r2SCAN+rVV10 run on F4H2O3Te2 (space group Fdd2, No. 43) finished: E_form = -1.66 eV/atom
DFT (r2SCAN) run on Ta4W3Fe intermetallic (space group Pmmm, No. 47) finished: E_form = -0.06 eV/atom
DFT (r2SCAN) run on Pd14AuSn (space group Amm2) finished: E_form = -0.11 eV/atom
DFT (r2SCAN) run on Rb2CdH4 (space group Pnma) finished: E_form = -0.24 eV/atom